[HSE06@PBE] Sb2SSeI2 in Pmc2_1, orthorhombic, ultrathin sheet, 1 layer: theoretical E_g = 2.37 eV
[DFT-PBE] (11-20)-oriented ordered AlP0.5As0.25Sb0.25 surface in R3m, rhombohedral, 6.1 Å film: electron affinity (EA) = 5.03 eV